formula  symmetry  system  functional  result
Pt2 Te3  R-3m, #166  gallium substituting for platinum (next to 6 Te), with 25% gallium  DFT (PBEsol)  density of states within about 0.4 eV of the Fermi level 0.427 states/eV per atom
Al7P2As5  Imm2  Sb substituting for As (site 3 of 3), 1 in 10  hybrid DFT (HSE06)  substitution energy 0.95 eV